Si8BC8P (P3m1) was studied in GW (G0W0 from r2SCAN), where its computed bandgap energy equals 1.81 eV. Within crystal optics for second-harmonic generation (r2SCAN+rVV10's bands, shifted to HSE06's gap), SnP2Se3S3 (#146) (wavelength: 2090) is found to have a Poynting-vector walk-off ρ (optimal PM direction, λ = 2090 nm) of 10.9 °, a refractive-index anisotropy at 2090 nm of 0.581 and a shortest phase-matched second-harmonic wavelength of 874 nm.